Simulation summary

MnNi2Bi in P21/m by r2SCAN+rVV10 → mass density 9.73 g/cm3, E_hull (compound itself excluded from the hull) 70 meV atom⁻¹, cohesive energy Ec 4.06 eV atom⁻¹, DOS(EF) 0.47 per eV per atom
ZnNbF6 in Cmmm by r2SCAN → net magnetic moment μ 0.00 Bohr magnetons per atom
Y2AgIn2 in C2/m by r2SCAN → E_f -0.52 eV atom⁻¹
YAl3Se6 in P-1 by r2SCAN+rVV10 → E_f -1.27 eV atom⁻¹
TiFeCoSi in Fm-3m by r2SCAN → E_f -0.57 eV atom⁻¹
dysprosium orthoferrite in R3c by HSE06 → directionally averaged coefficient of linear thermal expansion at room temperature from HSE06 within the full quasiharmonic approximation 6.3 10⁻⁶/K, fraction of the positive expansion contribution compensated by NTE modes (mode Grüneisen parameter γi < 0) at room temperature, calculated with HSE06 4 %
YCrMoN4 in P21/m by r2SCAN → mass density 5.13 g/cm3, E_hull (compound itself excluded from the hull) 107 meV atom⁻¹, cohesive energy Ec 5.56 eV atom⁻¹
CuAlSn2O6 in Pc by r2SCAN+rVV10 → net magnetic moment μ 0.00 Bohr magnetons per atom